[harmonic transition-state theory on RPBE//rev-vdW-DF2] H abstraction from adsorbed 1,3-CHD by the Mo(111) surface to form cyclo[CH2CHCHCHCHCH]* and H*, chd: 1,3-cyclohexadiene: log10 of the forward rate constant in s⁻¹ at 200 °C = 10.5, log10 of the forward rate constant in s⁻¹ at 300 °C = 11.0, log10 of the forward rate constant in s⁻¹ at 400 °C = 11.3, log10 of the reverse rate constant in s⁻¹ at 300 °C, per site at unit coverages = 7.9, log10 γ at 300 °C, γ = reaction probability per gas-surface collision = 0.0
[harmonic transition-state theory on optB88-vdW//rev-vdW-DF2] direct dissociation of CH* to adsorbed C and adsorbed H over Cu(111) (remark: the same calculation in rev-vdW-DF2 missed its lab check on barriers): log10 of the forward rate constant in s⁻¹ at 200 °C = -6.3, log10 of the forward rate constant in s⁻¹ at 300 °C = -2.9, log10 of the forward rate constant in s⁻¹ at 400 °C = -0.5, log10 of the reverse rate constant in s⁻¹ at 300 °C, per site at unit coverages = 7.9